Simulation summary

ordered Sr$_{0.5}$Ca$_{0.5}$Ga$_2$O$_4$ (Imm2)
functional: r2SCAN meta-GGA
magnetization M: 0.00 Bohr magnetons per atom

Sr4ZrO6 (R-3c)
functional: r2SCAN meta-GGA
calculated density: 5.15 g cm⁻³
E$_{compound}$ − E$_{competing}$ phases: 66 meV/atom
cohesive energy (E$_{coh}$): 5.91 eV atom⁻¹